{"formula": "α-cristobalite SiO2(101) at a single-silanol coverage of 4.9 groups/nm²", "case": "etch step (*O)3Si(NH2) + H2O(g) → (*O)2Si(NH2)(OH) + *OH (H2O breaking the Si-O back bond), 1.63 nm² supercell", "xc": "r2SCAN+rVV10", "remark": "so low a frequency is only rough", "lower bound on the transition state's imaginary frequency [cm-1]": 59}
{"formula": "H-terminated Si(100)-(2×1) (one H per dimer atom)", "case": "etch step (*O)(*Si)(*SiH)SiH + HCl(g) → (*Si)(*SiH)SiHCl + *OH (HCl breaking the Si-O back bond; O inserted in one of its back bonds), 1.18 nm² supercell", "xc": "r2SCAN+rVV10", "remark": "so low a frequency is only rough", "lower bound on the transition state's imaginary frequency [cm-1]": 82}